Computed values

| Formula | Method | Shortest Al-Al distance [Å] |
|---|---|---|
| Σ3 (441)/(225) [1-10] asymmetric tilt grain boundary in aluminum, fcc phase | r2SCAN | 2.72 |